First-principles data

Task: estimate the r2SCAN+D3(BJ)-ATM result for Cu2Pd3 [No. 166].
Answer: volume 13.6 Å³ per atom

Task: estimate the r²SCAN result for CrRu2ZnGa [Pmmn] (2 + 2 superlattice).
Answer: density of states within about 0.4 eV of the Fermi level 0.525 states/eV per atom, spin polarisation near the Fermi level 47.41 % and largest spin moment on one atom 2.071 μB

Task: estimate the MACE-MPA-0 (machine-learned potential) result for BiSnNiSb [No. 6] ((1+1) SL).
Answer: bulk modulus 46 GPa

Q: What does PET-MAD-S 1.6+D3(BJ) (machine-learned potential) give for IrSeF [No. 156]?
A: The volume is 16.7 Å³ per atom.

Q: What does r²SCAN give for Cd2MgCaSrBaSb2As2 [No. 8] ((1+1) SL)?
A: The energy of formation is -0.94 eV per atom.

Q: What does PBEsol give for FeMnWMoV4 [No. 6] ((2+2) SL)?
A: The density is 9.639 g/cm³, the mean distance to the nearest neighbour is 2.482 Å, the lattice constant a is 8.311 Å, the lattice constant b is 2.952 Å, the lattice constant c is 8.348 Å and the β of the conventional cell is 90.01 °.

Q: What does PBEsol give for PbPtPdYb [No. 123] ((3+3) SL) (remark: doubtful: two programs disagree under PBEsol)?
A: The volume is 19.1 Å³ per atom.

Task: estimate the MACE-MPA-0 (machine-learned potential) result for Zn2SiGeP2Sb2 [No. 1] ((2+2) SL).
Answer: volume 23.8 Å³ per atom

Q: What does LDA give for MnRb2Br4 [No. 139] (remark: not the ground state)?
A: The volume is 31.1 Å³ per atom.

Q: What does HSE06 give for Zr3Hf3CN [No. 143] ((1+1) SL)?
A: The density of states within about 0.4 eV of the Fermi level is 0.462 states/eV per atom.

Task: estimate the r²SCAN result for WVB2 [No. 44].
Answer: density of states within about 0.4 eV of the Fermi level 0.461 states/eV per atom

Task: estimate the r2SCAN+SOC result for Y4GePTe2 [No. 65].
Answer: density of states within about 0.4 eV of the Fermi level 0.248 states/eV per atom

Q: What does PBEsol give for NaSrZnBi [F-43m]?
A: The energy of formation is -0.40 eV per atom.

Q: What does optB88-vdW give for AgLuTe2 [No. 164] (remark: doubtful: it includes the strain energy of another functional's geometry)?
A: The energy of formation is -0.85 eV per atom.

Task: estimate the PBEsol result for Pb2H2O2ClBr [No. 156].
Answer: bulk modulus 43 GPa

Q: What does r²SCAN give for MnCaO2 [No. 59] ((4+4) SL) (remark: not the ground state)?
A: The density is 4.258 g/cm³, the mean distance to the nearest neighbour is 2.263 Å, the lattice constant a is 3.254 Å, the lattice constant b is 4.691 Å, the lattice constant c is 12.98 Å and the mean distance from Ca to its 6 nearest neighbours is 2.361 Å.